The tungsten interstitial in rhombohedral YOF (No. 166) was studied in DD-RSH-CAM (remark: further charges may be stable), where its (2+/+) double donor level above the valence band equals 5.74 eV, its (2+/+) double donor level below the conduction band equals 2.79 eV, its (+/0) donor level above the valence band equals 6.89 eV and its (+/0) donor level below the conduction band equals 1.65 eV.
Within PBE0, a complex of the hydrogen interstitial and a carbon-on-nitrogen substitution in BN (No. 216) is found to have a (0/2-) transition level above the valence band of 5.78 eV.
Within HSE06, an aluminum monovacancy in Al8SbAs7 (No. 216) (Wyckoff position 16e at (0.13, 0.13, 0.13)) (remark: further charges may be stable) is found to have a (3+/+) transition level above the valence band of 0.38 eV, a (3+/+) transition level below the conduction band of 1.31 eV, a (+/-) transition level above the valence band of 0.86 eV, a (+/-) transition level below the conduction band of 0.83 eV, a (-/2-) double acceptor level above the valence band of 1.01 eV and a (-/2-) double acceptor level below the conduction band of 0.69 eV.
Within r2SCAN+rVV10 with HSE06 band edges, a lithium-on-cadmium substitution in CdCu2GeTe2Se2 (No. 5) is found to have a (0/-) acceptor level above the valence band of 0.04 eV and a (0/-) acceptor level below the conduction band of 0.75 eV.
A fluorine-on-selenium substitution in CuLaSe2 (No. 14) (Wyckoff position 4e at (0.09, 0.72, 0.5)) was studied in r2SCAN with HSE06 band edges, where its (+/0) donor level above the valence band equals 1.71 eV and its (+/0) donor level below the conduction band equals 0.02 eV.
Within r2SCAN with HSE06 band edges, a vanadium-on-niobium substitution in cubic double perovskite NbAlSr2O6 is found to have a (+/0) donor level above the valence band of 0.60 eV, a (+/0) donor level below the conduction band of 3.91 eV, a (0/-) acceptor level above the valence band of 2.75 eV, a (0/-) acceptor level below the conduction band of 1.76 eV, a (-/2-) double acceptor level above the valence band of 3.59 eV and a (-/2-) double acceptor level below the conduction band of 0.93 eV.
An oxygen monovacancy in PbOHCl (No. 12) was studied in r2SCAN+rVV10 with HSE06 band edges (remark: further charges may be stable), where its (2+/0) transition level above the valence band equals 1.54 eV and its (2+/0) transition level below the conduction band equals 2.24 eV.
Within r2SCAN with HSE06 band edges, an oxygen-on-arsenic substitution in CdSiAsP (No. 9) is found to have a (+/-) transition level above the valence band of 1.18 eV and a (+/-) transition level below the conduction band of 0.64 eV.